We ran r²SCAN on a Se substitutional on Cl in rhombohedral KClF₆ [R3̄, No. 148] (substitution level 1/4) and found that its ΔE_sub is -6.44 eV.
We ran PET-MAD-S 1.6 (machine-learned potential) on a B substitutional on C (next to 6 Ti) in trigonal HfTiGaC [P3̄m1, No. 164] (substitution level 1/8) and found that its ΔE_sub is 1.41 eV.
We ran r2SCAN+D3(BJ) on a P substitutional on S (site 3 of 3) in rhombohedral ordered ZnS₀.₆Te₀.₄ [R3m, No. 160] (substitution level 1/12) and found that its ΔE_sub is 1.72 eV.
We ran LDA on a Co substitutional on Al (site 3 of 3) in orthorhombic FeAl₆ [Cmcm, No. 63] (substitution level 1/24) (remark: doubtful: it includes the strain energy of another functional's geometry) and found that its ΔE_sub is 0.10 eV.
When Sb substituting for Sn (site 2 of 3) in CaPd6Sn6 [C2/m] (1 in 12) is calculated with PET-OMat-S (machine-learned potential), the ΔE_sub is 0.34 eV.
When a Zr substitutional on Ti (next to 3 Al, 12 Mn and 1 Ti) in trigonal Ti₃Mn₈Al [P3m1, No. 156] (substitution level 1/9) is calculated with LDA (remark: doubtful: it includes the strain energy of another functional's geometry), the ΔE_sub is 0.39 eV.
We ran PET-MAD-S 1.6 (machine-learned potential) on a Ti substitutional on Sc in cubic ScTaCr₄ [F4̄3m, No. 216] (substitution level 1/4) and found that its ΔE_sub is -0.69 eV.
We ran r²SCAN on a Cl substitutional on S (site 2 of 2) in rhombohedral Y₈C₃NS₄ [R3̄m, No. 166] (substitution level 1/8) (remark: doubtful) and found that its ΔE_sub is 0.73 eV.